Simulation summary

r2SCAN run on Si dangling bond (backed by one Ge, one O and one Si) with P in place of the Si near the interface of SiO2 on Si0.5Ge0.5(001) strained to Si, z = 0.7 Å into Si0.5Ge0.5, with z = 0 at interface 2 (remark: one site in one model; shallow levels aren't counted) finished: thermodynamically stable charge state for all Fermi levels in the Si0.5Ge0.5 gap = 0.00 e